crystal; system; theory; remark; elastic modulus C11 [GPa]; elastic modulus C22 [GPa]; elastic modulus C33 [GPa]; elastic modulus C23 [GPa]; elastic modulus C13 [GPa]; elastic modulus C12 [GPa]
ZrO2:Sc (Pca2₁, 6.25% cation-site substitution, 1.56% of O sites vacant for charge balance); (001) film at 0% biaxial strain, one quasi-random Zr30Sc2O63 cell, single domain, axis 1 the long one and 3 along the polarization as counted from fluorite; r2SCAN+rVV10; not checked against measurements; 364; 380; 378; 127; 112; 145
Hf0.5Zr0.5O2:Gd (Pca2₁, 6.25% cation-site substitution, 1.56% of O sites vacant for charge balance); (111) film at 0% biaxial strain, one quasi-random Hf15Zr15Gd2O63 cell, single domain, axis 1 the long one and 3 along the polarization as counted from fluorite; LDA; not checked against measurements; 392; 387; 376; 132; 131; 164